HSE06 on r2SCAN geometries gives an In atom (bonded to 6 O at 2.17 to 2.29 Å) in amorphous In-Zn mixed oxide with a molar In-to-Zn ratio of 1:5 (pristine, quenched model 4) (remark: such values missed their lab check, which had only other elements; a learned potential made the glass) a quadrupole coupling C_Q of ¹¹⁵In of 123 MHz.
DD-PBE0 on HSE06 geometries predicts that Ca on the Ga site in GaN (charge +1, spin 1, about Cs symmetry, nucleus: N with 3 Ga at 1.96 to 1.98 Å and 1 Ca at 2.26 Å, with the most spin, mean of 2 alike) has an isotropic ¹⁴N hyperfine coupling a of 11.6 MHz, an axial ¹⁴N hyperfine coupling b (A∥ = a + 2b) of 16.3 MHz, a quadrupole coupling eQVzz/h of ¹⁴N of 3.41 MHz and a net spin on the atom (in its Voronoi cell) of 0.686 electrons.
binary-encounter-Bethe (BEB) theory on G0W0 levels//ωB97X-D3(BJ) gives gaseous RuF5 (name: ruthenium pentafluoride) (remark: not checked against measurements) a peak total electron-impact ionization cross section of 10.3 Å² and an electron energy at the peak of the ionization cross section of 116 eV.
DD-r2SCAN gives Cu on the B site in BN (F-43m) (total magnetization (μB): 2 for q = 0, 1 for q = -1, metastable minimum for q = 0) a mass-weighted displacement ΔQ between the charge states (0/-1) of 0.77 amu^½ Å and a largest displacement of an atom between the charge states (0/-1) of 0.07 Å.
RPBE on rescaled r2SCAN geometries predicts that a free-standing 2.96 nm thick (111) film of Ta (Im-3m) (31 atomic layers) (remark: functionals differ widely on its moments) has a density of states at the Fermi level of 1.37 states/(eV atom).
HISS predicts that B on Si's site with added H near the interface of pseudomorphic Si0.75Ge0.25 on Si(001) (0.7 Å into the Si from interface 1) (remark: one site in one model; shallow levels aren't counted) has a stable charge across the gap of Si0.75Ge0.25 of 0.00 e.
HSE06 at r2SCAN's lattice gives a Mg–Si defect pair (Mg_Zr–Si_Zr) in monoclinic ZrO2 (P21/c) (q = -2, point group C1) (remark: the structure may be metastable in r2SCAN) a mean distance from Si to 3 O neighbours (for the defect's Si) of 1.637 Å.
HSE06 ΔSCF on r2SCAN+rVV10 geometries predicts that a C atom (bonded to 2 H and C) of intact adsorbed C2H4 on HfO2(001) (monoclinic, fluorinated, bridging F: 7.6 nm⁻²) (surface concentration Γ = 0.95 nm⁻²) (remark: not checked against measurements; one of several forms of this termination; the surface is metastable, as it has a lower form) has a core-level C 1s binding-energy shift (relative to C bonded to 2 H and C in gaseous C2H4) of -0.05 eV.
r2SCAN on HSE06 geometries gives Mo on Ga's site in β-Ga2O3 (C2/m) (charge +2, spin 1/2, on the Ga site with 6 O at a mean 2.00 Å, about Cs symmetry, nucleus: O with 2 Ga at 1.89 to 2.07 Å and 1 Mo at 1.91 Å, 1.91 Å from the atom with the most spin, mean of 2 alike) a quadrupole coupling eQVzz/h of ¹⁷O of -1.95 MHz and a net spin on the atom (in its Voronoi cell) of 0.043 electrons.
LAK on r2SCAN geometries predicts that an O atom (bonded to 4 In; 3.98 Å from the defect) at an O vacancy holding two H (charge +2; as one H on metal and a hydroxyl; the missing O was bonded to 2 In and 2 Zn; nearest metals Zn at 1.9 Å, In at 2.1 Å, Zn at 2.6 Å, In at 3.0 Å and In at 3.6 Å) in amorphous In-Zn mixed oxide with a molar In-to-Zn ratio of 1:1 (remark: such values missed their lab check; a learned potential made the glass; the sign means little, as η is near 1) has a quadrupole coupling C_Q of ¹⁷O of 1.28 MHz.
PBEsol on rescaled r2SCAN geometries predicts that an interstitial I atom in TiSi (Pnma) (a further low-energy defect structure, host Si dislodged to an off-lattice position by I taking its site, 7 Ti and 3 Si around the I atom, which lies 0.24 Å from the closest ideal Si site) (remark: not checked against measurements; the lowest interstitial has a host atom off its site, which may take a high barrier to reach; the small cell strains the interstitial, raising its energy) has a relative energy (above r2SCAN's most stable site, which has I next to 7 Ti and 4 Si, host Si displaced off the lattice sites; without zero-point energy) of 0.10 eV.
r2SCAN+rVV10 gives an α-In2Se3-type monolayer of GaInSe3 (Se-Ga-Se-In-Se from the bottom) (the polar form is the one with its fourfold metal below, in the reversed form with its fourfold metal above, on the polar form's lattice) (remark: not checked against measurements) a valence band maximum relative to the vacuum above (at 0.38 of the way from Γ to M) of -5.452 eV and a conduction band minimum relative to the vacuum above (at Γ) of -3.988 eV.
RPBE//r2SCAN+rVV10 gives the etch step *Ga + *AsH + HF(g) + NH3(g) → *Ga-F + *AsH-H + NH3(g) (HF splitting its H-F bond over Ga and AsH, with NH3 as the proton's relay) on GaAs(100)-(2×2) with As–As dimers on top, one H per dimer (1.28 nm² slab cell) (remark: not checked against measurements; a higher saddle may lie on the way; a lower path may exist; the saddle covers only a later part of the step; the saddle covers only part of the step) a reverse barrier (from the adsorbed products) of 0.52 eV.
PBE0-D3(BJ)/SMD//B3LYP-D4 gives the aqueous cleavage of the Ge-Si bond of Ge(OH)3-SiH3 (a cluster model of SiGe) by HF2⁻ with NH4⁺ (3 further explicit waters, etchant at 1 mol/L, its parts already together, associative path) (remark: this method missed its lab check) a Gibbs energy of the reactant complex relative to the separated reactants (25 °C) of 7.1 kJ/mol, a Gibbs energy of the first transition state relative to the separated reactants (Ge-F forms, 25 °C) of 44.1 kJ/mol, a Gibbs energy of the intermediate relative to the separated reactants (adduct, 25 °C) of 31.8 kJ/mol, a Gibbs energy of the second transition state relative to the separated reactants (Ge-Si breaks and 2 H transfers, 25 °C) of 155.1 kJ/mol and a Gibbs energy of the product complex relative to the separated reactants (25 °C) of 18.5 kJ/mol.
DFT-PBEsol predicts that randomly placed W atoms on Ni sites in NiSi (Pnma) (6% of Ni sites, equivalent to 3.1 per 100 total lattice sites) has a density of 6.50 g/cm³ and a volume change from the perfect crystal with as many sites (uncertain by 0.5 points or more) of 2.2 %.
binary-encounter-Bethe (BEB) theory on G0W0 levels//ωB97X-D3(BJ) gives gaseous ZnCl2(SMe2) (name: dichloro(dimethyl sulfide)zinc) (remark: not checked against measurements) an electron energy at the peak of the ionization cross section of 74 eV.
DFT-r2SCAN predicts that an O atom (bonded to 3 Ga at 1.84 to 1.95 Å) (the higher in coupling of 2 such) in amorphous In-Ga mixed oxide with a molar In-to-Ga ratio of 1:5 (pristine, quenched model 7) (remark: such values missed their lab check; a learned potential made the glass) has a quadrupole coupling C_Q of ¹⁷O of 5.37 MHz and a field-gradient asymmetry η of 0.20.
RPBE//r2SCAN+rVV10 predicts that the reaction Co* + 2 Cl* + 2 H2O(g) → Co vacancy + Co(OH)2(g) + 2 HCl(g) at a top Co atom (originally bonded to 5 Cl) on (10-14) CoCl2 surface (1.49 nm² slab cell) (remark: r2SCAN+rVV10 missed its lab check on which materials etch) has an overall reaction energy per atom removed of 2.46 eV.
DFT-HSE06 gives a F–N defect pair (F_O–N_O) in α-Al2O3 (R-3c) (charge +1, spin 1/2, about C1 symmetry, nucleus: O with 4 Al at 1.85 to 2.03 Å, 2.72 Å from the atom with the most spin) a principal ¹⁷O hyperfine value (smallest in size) of -6.62 MHz, a principal ¹⁷O hyperfine value (middle in size) of -6.65 MHz, a principal ¹⁷O hyperfine value (largest in size) of -26.8 MHz and a core-polarization part of the isotropic ¹⁷O hyperfine coupling of 5.20 MHz.
DD-PBE0 + transition-state theory with r2SCAN prefactors gives interstitial fluorine in amorphous indium gallium oxide (In:Ga = 1:2) (avg. over sites) (remark: a learned potential made the glass; not checked against measurements; a lower hop is often missed; one hop doesn't show how mobile it is) a log10 of the lowest-barrier hop's rate per second (charge -1, F moves to another place, at 100 °C) of -1.8, a log10 of the lowest-barrier hop's rate per second (charge -1, F moves to another place, at 250 °C) of 2.5 and a log10 of the lowest-barrier hop's rate per second (charge -1, F moves to another place, at 400 °C) of 4.8.
DFT-HSE06 gives a Li–W defect pair (Li_Zn–W_In) in InGaZnO4 (P2/m) (Ga and Zn ordered in rows, charge 0, spin 1, on the In site with 6 O at a mean 2.19 Å, about C1 symmetry, nucleus: Ga with 5 O at 1.84 to 2.17 Å, 3.59 Å from the atom with the most spin) (remark: sensitive to the k-mesh; rough, as it's sensitive to the k-mesh; the isotropic part lacks core polarization) an isotropic ⁶⁹Ga hyperfine coupling a of 14.2 MHz and an axial ⁶⁹Ga hyperfine coupling b (A∥ = a + 2b) of 0.72 MHz.
binary-encounter-Bethe (BEB) theory on G0W0 levels//ωB97X-D3(BJ) gives gaseous AuH (name: gold monohydride) (remark: not checked against measurements) an electron-impact ionization rate coefficient (Maxwellian electrons, kT = 2 eV) of 2.5e-16 m³/s, an electron-impact ionization rate coefficient (Maxwellian electrons, kT = 3 eV) of 1.9e-15 m³/s, an electron-impact ionization rate coefficient (Maxwellian electrons, kT = 5 eV) of 1.2e-14 m³/s and an electron-impact ionization rate coefficient (Maxwellian electrons, kT = 10 eV) of 5.6e-14 m³/s.
harmonic transition-state theory on rev-vdW-DF2 predicts that the reaction Al(acac)Cl* → Al(acac)* + Cl* on Al/Ru-terminated RuAl(110) (acac: acetylacetonate) (remark: this method missed its lab check on barriers) has a log10 of the forward rate constant in s⁻¹ (200 °C) of 8.3, a log10 of the forward rate constant in s⁻¹ (300 °C) of 9.6, a log10 of the forward rate constant in s⁻¹ (400 °C) of 10.4 and a log10 of the backward rate constant in s⁻¹ (300 °C, per site at unit coverages) of 12.4.
HSE06//r2SCAN+rVV10 gives the removal of one surface atom as SiCl4(g) on initially bare Si(111), with adatoms and rest atoms (2×2), after adsorbing 7.8 HCl per nm² (1.53 nm² cell) (remark: not checked against measurements; a rebuilt layer, which a real surface needn't reach; an upper bound) a removal energy (at the easiest site found, with any ligands taken from the surface) of 0.63 eV.